DFT results

cubic diamond (C), substitutional selenium (SeC), charge +1, spin 1/2, about Cs symmetry, nucleus: C with 4 C at 1.52 to 1.56 Å, 2.46 Å from the atom with the most spin by DFT-HSE06 → smallest-magnitude principal value of the ¹³C hyperfine tensor 40.8 MHz, middle principal component of the carbon-13 HFC tensor (ordered by magnitude) 41.1 MHz, A(¹³C) principal value (largest in magnitude) 43.3 MHz, core contribution to A_iso(¹³C) 1.59 MHz
4H-SiC, magnesium-magnesium pair (MgSi–MgSi), 4H polytype, charge +1, spin 5/2, on the hexagonal site of Si and the quasi-cubic site of Si, about Cs symmetry, nucleus: C with 4 Si at 1.88 to 1.89 Å, 5.58 Å from the atom with the most spin, mean of 2 alike by DFT-HSE06 → smallest-magnitude principal value of the ¹³C hyperfine tensor 0.76 MHz, middle principal component of the carbon-13 HFC tensor (ordered by magnitude) 1.50 MHz, A(¹³C) principal value (largest in magnitude) 7.32 MHz, core contribution to A_iso(¹³C) -2.70 MHz